{"compound": "Ta substituting for one Si atom in the topmost atomic layer of Si-terminated C54 TiSi2(111)", "system": "axes a < b < c", "method": "RPBE on rescaled rev-vdW-DF2 geometries", "remark": "the same calculation in rev-vdW-DF2 missed its lab check on pure metals; the clean surface is partly reconstructed", "formation energy of substitutional Ta on the Si site (referenced to the elemental solids) [eV]": 1.92, "segregation energy E_seg with respect to the same type of site at a depth of 4.4 Å (negative if this site is favoured) [eV]": 0.44}
{"compound": "Sb substituting for one Nb atom at a depth of 4.1 Å in Si-terminated NbSi2(10-12)", "method": "r2SCAN+rVV10 on rescaled rev-vdW-DF2 geometries", "remark": "the same calculation in rev-vdW-DF2 missed its lab check on pure metals; metastable, as a structure with a displaced host atom lies lower", "substitution energy of Sb for Nb (Sb referenced to gas-phase SbH3 minus 3/2 H2, Nb to solid Nb) [eV]": 4.09}
{"compound": "C_Co defect 1.9 Å beneath the Co/Si-terminated (110) surface of CoSi2", "method": "rev-vdW-DF2", "remark": "this method missed its lab check on pure metals", "ΔE_subst with CH4(g) → C + 2 H2(g) as the C source and ferromagnetic Co(s) as the Co sink [eV]": 3.76, "segregation energy E_seg with respect to the same type of site at a depth of 3.8 Å (negative if this site is favoured) [eV]": -0.39}
{"compound": "As in place of one Ta atom 4.2 Å below the Si-terminated TaSi2(10-12) surface", "method": "RPBE on rescaled rev-vdW-DF2 geometries", "remark": "the same calculation in rev-vdW-DF2 missed its lab check on pure metals; metastable, as a structure with a displaced host atom lies lower", "substitution energy of As for Ta (As referenced to gas-phase AsH3 minus 3/2 H2, Ta to solid Ta) [eV]": 3.86}
{"compound": "I substituting for one Al atom in the top layer of Al/Sc-terminated Al3Sc(111)", "system": "I relaxes off the site", "method": "r2SCAN+rVV10 on rescaled rev-vdW-DF2 geometries", "remark": "the same calculation in rev-vdW-DF2 missed its lab check on pure metals", "energy to replace one aluminum atom with iodine, referred to gaseous HI less half a molecule of H2 and to solid aluminum [eV]": -0.90, "segregation energy E_seg with respect to the same type of site at a depth of 4.9 Å (negative if this site is favoured) [eV]": -3.20}
{"compound": "N-substituted tetragonal MoSi2(110) (one Mo site, 2.3 Å below the Mo/Si-terminated surface)", "system": "N relaxes off the site", "method": "rev-vdW-DF2", "remark": "this method missed its lab check on pure metals; metastable, as the impurity lies over 1 eV lower away from the site", "substitution energy of N for Mo (N referenced to gas-phase NH3 minus 3/2 H2, Mo to solid Mo) [eV]": 4.77, "segregation energy E_seg with respect to the same type of site at a depth of 4.6 Å (negative if this site is favoured) [eV]": -0.09}
{"compound": "N in place of one Si atom in the top plane of the Co/Si-terminated CoSi(100) surface", "system": "N relaxes off the site", "method": "rev-vdW-DF2", "remark": "this method missed its lab check on pure metals; the clean slab may be magnetic", "substitution energy of N for Si (N referenced to gas-phase NH3 minus 3/2 H2, Si to solid Si) [eV]": 2.64}
{"compound": "F_W in W(110) (site depth 2.2 Å)", "method": "RPBE on rescaled rev-vdW-DF2 geometries", "remark": "the same calculation in rev-vdW-DF2 missed its lab check on pure metals", "energy to replace one tungsten atom with fluorine, referred to gaseous HF less half a molecule of H2 and to solid tungsten [eV]": 4.52, "segregation energy E_seg with respect to the same type of site at a depth of 4.4 Å (negative if this site is favoured) [eV]": -0.52}